formula & space group & system & experiment & method & remark & conduction band minimum below the vacuum level [eV] \\
\hline
2H-S$_2$Sn & P$\bar{3}$m1, No. 164 & sheet, 3-layer & S2Sn (P-3m1): electron affinity = 4.2 eV & rev-vdW-DF2 & - & 5.47 \\
orthorhombic Al$_5$AsPSb$_3$ & Imm2, No. 44 & (010) surface, slab thickness = 8.4 Å & - & SG4 & - & 4.16 \\
InGa4PSb4 & R3m & (11-20) surface, 8.6 Å film & - & r²SCAN & - & 3.95 \\
rhombohedral Cd$_4$MgS$_2$Te$_3$ & R3m, No. 160 & (11$\bar{2}$0) surface, slab thickness = 4.4 Å & - & HSE06 & - & 3.19 \\
Ga8Te3Se5 & - & sheet & - & LDA+SOC & doubtful & 4.46 \\
tetragonal CdHg$_4$Se$_4$Te & I$\bar{4}$m2, No. 119 & (100) surface, slab thickness = 4.4 Å & - & vdW-DF-cx & - & 4.24 \\
monoclinic CdPb$_2$SeTe$_2$ & C2/m, No. 12 & (110) surface, slab thickness = 12.5 Å & - & TM & - & 3.66 \\
HgS$_2$Zn & - & (11-20) film, thickness ≈ 8 Å, indices referred to the ordered cell & - & HSE06 & - & 4.05 \\
CaMg2AsSb & P3m1 & (11-20) surface, 13.5 Å film & - & HSEsol & - & 3.06 \\
tetragonal AgBa$_2$O$_6$Sb & I4/m, No. 87 & (100) surface, slab thickness = 5.6 Å & - & MS0 & - & 4.77 \\
rhombohedral NiO$_6$Y$_2$Zn & R$\bar{3}$, No. 148 & (11$\bar{2}$0) surface, slab thickness = 10.9 Å & - & PBEsol & - & 5.74 \\
tetragonal Cu$_2$MgS$_4$Si & I$\bar{4}$2m, No. 121 & (100) surface, slab thickness = 10.8 Å & - & r²SCAN & - & 4.37 \\